Simulation summary

| Compound | Space group | System | Theory | Remark | Maximum zone-center phonon frequency (no LO-TO splitting) [1/cm] |
|---|---|---|---|---|---|
| Ba2HfZrN4 | I-4 | - | PBEsol | without LO-TO splitting | 789 |
| K3ScCl6 | R-3 | - | LDA | without LO-TO splitting | 305 |
| 1T-TaSe2 | P-3m1 | -2% axial strain in the [1-100] direction | r2SCAN+D3(BJ) | without LO-TO splitting | 273 |
| Cd4SSeTe2 | P-42m | +6.75% shear strain between [001] and [100] | r2SCAN | without LO-TO splitting | 239 |
| Ti4PAsBiSb | P2/m | -1.5% (001) biaxial strain | MACE-MPA-0 (machine-learned potential) | without LO-TO splitting | 402 |
| Nb3CN2 | I4/mmm | - | PBEsol | without LO-TO splitting | 649 |
| LuCo2Ge2 | I4/mmm | -1.5% uniaxial strain along [001] | HISS | without LO-TO splitting | 339 |
| Ge5C3 | R3m | - | GFN1-xTB (tight binding) | without LO-TO splitting | 1019 |
| LiAu2SbS4 | I-4 | lattice fixed to that of LiAg2SbS4 | r2SCAN | without LO-TO splitting | 339 |
| MAX-phase Nb2GaC | - | -1.2% (11-20) biaxial strain | PBEsol | without LO-TO splitting | 676 |
| In2Ga3P2Sb3 | R3m | - | PBEsol | without LO-TO splitting | 335 |
| Ti2IrAl5 | C222 | - | PET-OMat-S (machine-learned potential) | without LO-TO splitting | 366 |
| KAgPCl6 | C2 | - | PBEsol | without LO-TO splitting | 380 |
| Y2ZnNi3 | R-3m | - | PBEsol | without LO-TO splitting | 260 |
| In3IrAu2 | P4/mmm | - | PBEsol | without LO-TO splitting | 160 |
| SrZnO2 | R-3m | - | PBEsol | without LO-TO splitting | 468 |